DFT results

According to r2SCAN+rVV10, the LaZn (110)/AlN (11-20) interface (remark: this method failed a lab check: work of separation) has a separation work of 1.74 J m⁻².

According to r2SCAN+rVV10, P63/mmc Ti(0001) on Cm ScAl3N4(010) [wurtzite (11-20)] (remark: this method failed a lab check: work of separation) has a separation work of 3.06 J m⁻².

According to r2SCAN+rVV10, the NaBr (100)/BaZnOS (010) interface has a separation work of 0.280 J m⁻², a minimum distance across the interface d_min of 2.84 Å and an interface dipole Δ of -0.691 eV.

At the r2SCAN+rVV10 level, the hexagonal CdS (11-20)/Al2TiO5 (011) interface shows a separation work of 0.381 J m⁻², a minimum distance across the interface d_min of 2.33 Å and an interface dipole Δ of 0.819 eV.

At the r2SCAN+rVV10 level, the HgF2 (110)/Ca3WO6 (001) interface, lattice match 2 shows a separation work of 1.94 J m⁻², a minimum distance across the interface d_min of 2.03 Å and an interface dipole Δ of 1.40 eV.

According to r2SCAN+rVV10, the NaI (100)/Ba3P4 (010) interface has a separation work of 0.365 J m⁻², a minimum distance across the interface d_min of 2.88 Å and an interface dipole Δ of 0.594 eV.

At the r2SCAN+rVV10 level, the tetragonal ZrO2 (100)/TiO2 (112) [I41/amd] interface shows a separation work of 1.21 J m⁻², a minimum distance across the interface d_min of 1.72 Å and an interface dipole Δ of -1.10 eV.

According to r2SCAN+rVV10, the InGaP2 (100) [zincblende (110)]/AlInP2 (100) [zincblende (110)] interface has a separation work of 2.10 J m⁻², a minimum distance across the interface d_min of 2.36 Å and an interface dipole Δ of 0.0925 eV.

At the r2SCAN+rVV10 level, P63/mmc Hf(0001) on Pnma Pd3B(010) shows a separation work of 4.46 J m⁻², a minimum distance across the interface d_min of 2.64 Å and a V_CPD of 0.200 eV.

At the r2SCAN+rVV10 level, the HfSi (110)/NaCl (100) interface (remark: this method failed a lab check: work of separation) shows a separation work of 0.528 J m⁻².

According to r2SCAN+rVV10, the MgO (100)/Zn2SnO4 (010) [spinel (110)] interface has a separation work of 1.32 J m⁻², a minimum distance across the interface d_min of 2.05 Å and an interface dipole Δ of -1.46 eV.

According to r2SCAN+rVV10, the ZnO (10-10)/Zr3N4 (100) interface has a separation work of 2.06 J m⁻², a minimum distance across the interface d_min of 1.95 Å and an interface dipole Δ of 0.297 eV.

At the r2SCAN+rVV10 level, P63/mmc AuSn(10-11) on F-43m GaN(100) (remark: this method failed a lab check: work of separation) shows a separation work of 2.91 J m⁻².

At the r2SCAN+rVV10 level, the TiB2 (10-11)/Ni3Ge (111) interface shows a separation work of 3.99 J m⁻², a minimum distance across the interface d_min of 2.05 Å and a V_CPD of -0.453 eV.

At the r2SCAN+rVV10 level, the rhombohedral Al2O3 (0001)/SrF2 (111) interface shows a separation work of 1.06 J m⁻², a minimum distance across the interface d_min of 1.80 Å and an interface dipole Δ of 0.305 eV.

At the r2SCAN+rVV10 level, the VRh3 (100)/BaTe2 (101) interface (remark: this method failed a lab check: work of separation) shows a separation work of 2.76 J m⁻².

According to r2SCAN+rVV10, the RbF (100)/BaNb2O6 (021) interface has a separation work of 0.643 J m⁻², a minimum distance across the interface d_min of 2.10 Å and an interface dipole Δ of -0.893 eV.

According to r2SCAN+rVV10, Fm-3m NaBr(100) on Pbca ZnSb(010) has a separation work of 0.217 J m⁻², a minimum distance across the interface d_min of 2.67 Å and an interface dipole Δ of -0.754 eV.

According to r2SCAN+rVV10, the NaI (100)/SnF3 (100) interface has a separation work of 0.342 J m⁻², a minimum distance across the interface d_min of 2.26 Å and an interface dipole Δ of -0.0685 eV.

According to r2SCAN+rVV10, the CaO (100)/ScAlN2 (110) [wurtzite (10-10)] interface, lattice match 2 has a separation work of 1.36 J m⁻², a minimum distance across the interface d_min of 1.93 Å and an interface dipole Δ of -1.56 eV.

According to r2SCAN+rVV10, the TiO2 (100) [P42/mnm]/rhombohedral LaAlO3 (11-20) interface has a separation work of 2.39 J m⁻², a minimum distance across the interface d_min of 1.85 Å and an interface dipole Δ of 0.791 eV.

According to r2SCAN+rVV10, the PdTe2 (0001)/tetragonal PbTiO3 (100) interface (remark: this method failed a lab check: work of separation) has a separation work of 0.421 J m⁻².

According to r2SCAN+rVV10, the CaI2 (0001)/MgB4 (100) interface has a separation work of 0.292 J m⁻², a minimum distance across the interface d_min of 3.13 Å and an interface dipole Δ of -0.611 eV.

According to r2SCAN+rVV10, Fm-3m KF(100) on Fm-3m RbCl(100) has a separation work of 0.224 J m⁻², a minimum distance across the interface d_min of 2.96 Å and an interface dipole Δ of -0.151 eV.

According to r2SCAN+rVV10, the bcc W (110)/ScAs (100) interface has a separation work of 2.89 J m⁻², a minimum distance across the interface d_min of 2.56 Å and a V_CPD of 0.518 eV.

According to r2SCAN+rVV10, Ta(110) on Ta2C(01−12) (anti-CdI2 structure) has an ideal work of separation (W_sep) of 4.22 J m⁻², a work of adhesion (limited to the metal's work of cohesion) of 4.22 J m⁻², a Young's contact angle of 61.5 ° and an equilibrium interface separation d_eq of 1.95 Å.

According to r2SCAN+rVV10, P-6m2 NbN(10-12) on Fm-3m CaO(100) (remark: this method failed a lab check: work of separation) has a separation work of 1.55 J m⁻².

According to r2SCAN+rVV10, the ZnO (0001)B/ZrSe2 (0001) interface, lattice match 2 has a separation work of 0.673 J m⁻² and a minimum distance across the interface d_min of 2.38 Å.

According to r2SCAN+rVV10, the TaN (10-11) [P-62m]/MgGeN2 (010) interface (remark: this method failed a lab check: work of separation) has a separation work of 2.50 J m⁻².

At the r2SCAN+rVV10 level, the KMgF3 (110)/cubic LaAlO3 (110) interface, lattice match 3 shows a separation work of 2.55 J m⁻², a minimum distance across the interface d_min of 1.91 Å and an interface dipole Δ of 0.0312 eV.

At the r2SCAN+rVV10 level, Pmc21 InGaN2(010) [wurtzite (10-10)] on P63mc ZnO(10-10) shows a separation work of 3.22 J m⁻², a minimum distance across the interface d_min of 1.97 Å and an interface dipole Δ of -0.408 eV.

According to r2SCAN+rVV10, the ZrC (100)/PdTe (10-10) interface has a separation work of 0.862 J m⁻², a minimum distance across the interface d_min of 2.24 Å and a V_CPD of -1.09 eV.